Task: estimate the hybrid DFT (HSE06) result for the (11-20) surface of Ti2PdN [P63/mmc] (5.9 Å film) (remark: doubtful: it includes the strain energy of another functional's geometry).
Answer: surface energy σ 2.17 J m⁻²

Q: What does optB88-vdW give for Zn substituting for Pt (4-fold site) in Pd3Pt2NiGe3 [Pm] (1 in 8) (remark: doubtful: it includes the strain energy of another functional's geometry)?
A: The substitution energy is 0.78 eV.

Q: What does DFT (r2SCAN) give for the point defect Hg(Al) in Mg4AlSn [P4/mmm, tetragonal] (1 of 4 replaced)?
A: The substitution energy is -0.90 eV.

Q: What does PET-OMAD-S (machine-learned potential) give for TiZr3Pd2 [P4mm, tetragonal]?
A: The elastic constant C44 is 65.87 GPa, the isotropic Poisson ratio (VRH) is 0.387, the aggregate compressional wave velocity V_P is 4.568 km s⁻¹, the S-wave velocity of the polycrystalline material is 1.964 km s⁻¹ and the Debye temperature from elastic constants is 249.9 K.

Task: estimate the DFT (PBEsol) result for a (100)-oriented slab of PdAg3 (approximately 12 Å in thickness, {0001}-oriented in the parent hexagonal frame, zinc in place of the outermost silver).
Answer: mean distance to the closest neighbouring atom 2.685 Å, separation of the outermost nuclei along the surface normal 9.099 Å and distance from a substituted site to the nearest host atom in the film 2.582 Å

Task: estimate the hybrid DFT (HSE06) result for the point defect Al(In) in TlCu2InCl6 [R-3, rhombohedral] (1 of 4 replaced).
Answer: calculated largest gap near E_F 2.888 eV and calculated HOMO-LUMO gap 2.888 eV

Q: What does SCAN+rVV10 give for PbTiO3 [P21/m]?
A: The E_f is -2.53 eV per atom.
When PbTiO3 (macedonite, P4mm) is measured, the formation enthalpy is -1198.7 kJ/mol (298.15 K).

Task: estimate the DFT (r2SCAN) result for a (101)-oriented Ir3Si surface [I4/mcm, tetragonal] (8.7 Å thick).
Answer: E_vac − E_F 5.12 eV

Q: What does BEEF-vdW give for AuSb2S2 [P-1, triclinic]?
A: The N(E) within ~0.4 eV of E_F is 0.235 states/eV per atom.

Q: What does DFT (r2SCAN) give for the point defect Ca(i)^{0} in CaRuO4 [I4_1, tetragonal] (pure-element reservoirs, 24-atom supercell)?
A: The energy of formation is -2.97 eV.

Task: estimate the rVV10 result for a 2D slab of YSI [Pmmn, orthorhombic] (thickness 1 layer).
Answer: E_f -2.02 eV per atom

Q: What does AM05 give for the point defect Mg(La)^{0} in MgLaRh4 [F-43m, cubic] (pure-element reservoirs, 24-atom supercell) (remark: doubtful: it includes the strain energy of another functional's geometry)?
A: The energy of formation is 1.51 eV.

Q: What does DFT (r2SCAN) give for a (110)-oriented slab of IrCo2Al (approximately 7 Å thick, with Ga on the outermost Al sites)?
A: The magnetic moment is 1.04 μB/atom.

Q: What does DFT (r2SCAN) give for a (11-20)-oriented Sr2CuSi surface [R3m, rhombohedral] (6.2 Å thick)?
A: The N(E) within ~0.2 eV of E_F is 0.488 states/eV per atom.

Q: What does MS-PBEl give for La3RhPt2Sn3 [P-62m, hexagonal] (remark: doubtful: it includes the strain energy of another functional's geometry)?
A: The E_f is -1.11 eV per atom.

Q: What does hybrid DFT (HSE06) give for the point defect Ga(N)^{0} (next to 1 B) in Ga2BN3 [Imm2, orthorhombic] (30-site supercell)?
A: The calculated largest gap near E_F is 1.792 eV and the calculated HOMO-LUMO gap is 1.792 eV.

Q: What does hybrid DFT (HSE06) give for a (10-10)-oriented Rb2LiRhBr6 surface [P-3m1, trigonal] (18.9 Å thick)?
A: The mean distance to the closest neighbouring atom is 2.720 Å, the film thickness (nucleus to nucleus) is 16.94 Å and the shortest nearest-neighbor distance is 2.492 Å.

Q: What does DFT (r2SCAN) give for a (10-10)-oriented slab of Ti2NiAl3 (≈9-Å-thick layer with the outermost Al substituted by Si, indices in the ordered crystal's lattice basis) (remark: doubtful)?
A: The E_vac − E_F is 4.05 eV.

Q: What does N12 give for Pb substituting for Ge in orthorhombic CuGeO3 [Pmma] (1 in 8) (remark: not the ground state; doubtful: the moment doesn't fit the electron count, so bands are partly filled on this k-mesh)?
A: The calculated HOMO-LUMO gap is 0.000 eV.

Q: What does HISS+SOC give for a (010)-oriented SrAgBiSe3 surface [P2_1/m, monoclinic] (6.3 Å thick)?
A: The calculated minimum vertical band gap is 1.342 eV.

Q: What does DFT (r2SCAN) give for LiAl4InS4Se4 [P-42m, tetragonal]?
A: The CBM effective mass is 0.33 m₀.

Q: What does DFT (PBEsol) give for a (11-20)-oriented YGa3Al2 surface [P-3m1, trigonal] (11.3 Å thick)?
A: The N(E) within ~0.2 eV of E_F is 0.536 states/eV per atom.

Q: What does DFT (PBEsol) give for a (110)-oriented slab of Ti3Fe2Pd (approximately 8 Å thick, indexed in the unit cell of the ordered structure)?
A: The E_vac − E_F is 4.36 eV.

Q: What does OFR2 give for Ca6AuSb2 [P-62m] (remark: doubtful: it includes the strain energy of another functional's geometry)?
A: The E_f is -0.83 eV per atom.

Task: estimate the DFT (r2SCAN) result for GaAlBP3 [Imm2, orthorhombic].
Answer: atomic volume 17.3 Å³/atom

Task: estimate the optB88-vdW result for the point defect Pt(Rh) (site 2 of 4) in Ca3Rh8In [R3m, rhombohedral] (1 of 32 replaced) (remark: doubtful: it includes the strain energy of another functional's geometry).
Answer: substitution energy -0.94 eV

Task: estimate the rVV10 result for the point defect V(Sn)^{0} (next to 6 S) in HfSn3S6Se2 [Pm, monoclinic] (pure-element reservoirs, 24-atom supercell).
Answer: energy of formation 2.93 eV

Q: What does r²SCAN+rVV10 give for the point defect Au(Ni) (next to 2 Cr, 2 Fe and 8 Ni) in CrFeNi6 [P4/mmm, tetragonal] (1 of 24 replaced) (remark: doubtful: it includes the strain energy of another functional's geometry)?
A: The substitution energy is 0.63 eV.

Task: estimate the AM05 result for the point defect Ga(Ge) (site 4 of 5) in Ge15Si [Fmm2, orthorhombic] (1 of 30 replaced) (remark: doubtful: it includes the strain energy of another functional's geometry).
Answer: substitution energy 0.12 eV

Task: estimate the hybrid DFT (HSE06) result for the (11-20) surface of Y2SiSe [R-3m] (10.1 Å film).
Answer: E_vac − E_F 3.79 eV

Task: estimate the TM result for Ca5Au4In [P4/mmm, tetragonal] (remark: doubtful: it includes the strain energy of another functional's geometry).
Answer: E_f -0.58 eV per atom

Q: What does r²SCAN+D3(BJ) give for Bi2In2Te3S3 [Pm]?
A: The atomic volume is 28.9 Å³/atom.